According to rev-vdW-DF2//r2SCAN+rVV10, the reaction O(surface) + F2(g) → 2 F(surface) + 1/2 O2(g) on initially clean monoclinic HfO₂(1̄11) with 1.5 O per nm² each replaced by 2 F (1.31 nm^2 surface supercell) (remark: not checked against measurements) has a mean reaction energy (from zero up to this coverage) of -5.31 eV.
At the CCSD(T)//ωB97X-D3(BJ) level, dissociative electron ionisation of an isolated SiCl molecule into Si⁺, neutral Cl and 2 outgoing electrons (remark: not checked against measurements) shows a thermochemical threshold energy at 0 K of 12.44 eV.
At the r2SCAN-D4/SMD//B3LYP-D4 level, the aqueous cleavage of the Ge-Ge bond of Ge(GeH3)3-GeH3 (a cluster model of germanium) by HF (3 further explicit waters, etchant at 1 mol/L, direct path with no adduct) (remark: this method missed its lab check) shows a Gibbs energy of the reactant complex relative to the separated reactants (25 °C) of 27.3 kJ/mol, a Gibbs energy of the transition state relative to the separated reactants (Ge-F forms, Ge-Ge breaks and 4 H transfers, 25 °C) of 171.6 kJ/mol and a Gibbs energy of the product complex relative to the separated reactants (25 °C) of 53.5 kJ/mol.
At the PBE0-D3(BJ) on r2SCAN+rVV10 geometries level, the reaction Si-N + HCl → Si-Cl + H-N of one molecule with one Si-N bond in hydrogenated amorphous silicon carbonitride (SiCN:H) with 39% H (modelled as Si36N22C28H54) (at one 1.77 Å bond picked as typical, with the attacked Si bonded to 3 N and 1 C, and the leaving N to 3 Si at angles of 118° and 122° to the bond) (remark: barely checked against measurements; the glass is a bond-switching model; probably about 0.2 eV too low, to judge by coupled cluster on molecules; the highest of 2 saddles) shows a transition-state energy (relative to the free gas and the empty glass) of 0.29 eV.
According to RPBE, bulk diffusion of O in Rh (remark: the same calculation in r2SCAN missed its lab check) has an energy of the substitutional O above the most stable state of O there of 0.17 eV and an energy of the interstitial O above the most stable state of O there of 0.00 eV.
According to PBE0-D3(BJ)/SMD//B3LYP-D4 with 12 explicit outer waters, C₃H₄N₂ binding to [Ga(H₂O)₆]³⁺ in water (giving [Ga(C₃H₄N₂)(H₂O)₅]³⁺ + H₂O) (ligand, in any protonation state: imidazole) (remark: the same calculation in ωB97M-V/SMD missed its lab check; the method's mean absolute error on like measurements is 2.2 log units) has a log10 of the binding constant at 25 °C of 4.7.
According to HSE06-D3(BJ)//r2SCAN+rVV10, the reaction Hf(NEtMe)4 → Hf(NEtMe)3* + NEtMe* (dissociative adsorption) on bare β-Si3N4(0001) (1.50 nm² cell) (remark: not checked against measurements; other bonds change too) has a reaction energy (from the separated reactants to the product) of -6.48 eV.
According to vdW-DF2, W(CO)6 adsorbed on TiN(111), with a full layer of NH in the places of the next N (coverage 1.08 per nm², intact) (remark: not checked against measurements; an idealized termination) has an adsorption energy (negative if bound) of -0.43 eV.
According to HSE06 (relaxed in HSE06), N_O in amorphous Ga-Zn oxide (Ga:Zn = 1:5) (O site originally coordinated by two Zn at 1.88 and 1.90 Å and one Ga at 1.98 Å) (remark: a learned potential made the glass; not checked against measurements, and a related check on crystals missed; one site in one model; includes a lasting rearrangement of the glass) has a transition level below conduction band (+1/0) of 0.47 eV, a transition level below conduction band (0/-1) of 0.77 eV, a transition level above valence band (+1/-1) of 1.97 eV, a transition level above valence band (+1/0) of 2.12 eV and a transition level above valence band (0/-1) of 1.82 eV.
According to r2SCAN+rVV10//rev-vdW-DF2, SiH₂F₂* on Si-terminated t-WSi₂(112) (remark: the same calculation in rev-vdW-DF2 missed its lab check) has an adsorption energy (negative if bound) of -0.27 eV and a formation energy (against HF(g), SiH4(g) and H2(g)) of -2.88 eV.
According to scalar-relativistic Hartree-Fock, an isolated neutral F–S atom pair (state: lowest found, energy reference: free atoms) (remark: not checked against measurements) has an interaction energy (0.8 Å apart) of 73.13 eV, an interaction energy (0.9 Å apart) of 39.10 eV, an interaction energy (1 Å apart) of 20.17 eV, an interaction energy (1.1 Å apart) of 9.617 eV, an interaction energy (1.2 Å apart) of 3.794 eV and an interaction energy (1.3 Å apart) of 0.683 eV.
According to BEEF-vdW on rev-vdW-DF2 geometries, an ordered monolayer of the alkyne C20H38 (R-C≡CH → RCC* + ½ H2, R = octadecyl) on bare Mo(110) (4.09 molecules per nm², 2 per cell) (remark: this kind of calculation missed its lab check; such changes were mostly too negative) has a change in work function on coating of -0.75 eV.
According to r2SCAN ΔSCF on r2SCAN+rVV10 geometries, a C atom (bonded to 3 H and C; C-C 1.52 Å; 2.9 Å above the adsorbate-free surface's top heavy atom) of intact adsorbed AlEt3 on bare Ir(111) slab (adsorption density 0.98 nm⁻²) (remark: its lab check passed, but had no case like this; partly dissociated, with a bond stretched by over 18%) has a core-level C 1s binding energy (from the Fermi level, calibrated to one measured line) of 284.03 eV.
At the HSE06 on r2SCAN geometries level, an In atom (bonded to 6 O at 2.14 to 2.39 Å) in amorphous In-Zn-O with In:Zn = 5:1 (quenched sample no. 2, free of defects) (remark: such values missed their lab check, which had only other elements; a learned potential made the glass; the sign means little, as η is near 1) shows a quadrupole coupling C_Q of ¹¹⁵In of -124 MHz.
At the ωB97M-V//ωB97X-D3(BJ) level, the gas-phase ion-pair formation e⁻ + In(SiCl3)Cl2 → In(SiCl3)Cl⁺ + Cl⁻ + e⁻ (remark: not checked against measurements) shows a thermochemical threshold energy at 0 K of 7.30 eV.
According to CCSD(T)//ωB97X-D3(BJ), InCl(OH)(g) dissociating to InCl(g) and OH(g) (remark: not checked against measurements) has a bond dissociation energy at 0 K of 1.59 eV.